Nb on Ti's site in amorphous TiB2 (mean over sites) was studied in DFT-r2SCAN (remark: not checked against measurements; a learned potential made the glass; sites were chosen for an easy hop of the host's atom), where its binding energy of the solute–V_Ti pair at neighbouring sites (positive = bound) equals 0.06 eV, its energy barrier for hopping into an adjacent Ti vacancy equals 2.21 eV and its vacancy-hop activation energy relative to Ti self-diffusion (migration barrier difference minus binding energy) equals 0.44 eV.